Calculated properties

Crystal, System, Method, Remark, Surface stress f along the 3.29 Å cell axis (f > 0 for tension) [N/m], Surface stress σs perpendicular to the 3.29 Å cell vector (negative if compressive) [N/m], abs. shear surface stress (along the 3.29 Å cell axis) [N/m]
free-standing (0001) film of 6 cation layers cut from layered hexagonal (P63/mmc) AlN, "Miller indices referred to a 3.3 × 3.3 × 4.1 Å cell, clean surface", r2SCAN+rVV10, not checked against measurements, 4.59, 4.59, 0.00